Calculated properties

Compound, Symmetry, Case, Method, Result
tetragonal MnFeAl4(101) surface, "P4/mmm, tetragonal", 11.3 Å film, WC, magnetization M 0.33 Bohr magnetons per atom
Sr8N4O, F-43m, -, rSCAN, theoretical minimum vertical band gap 0.737 eV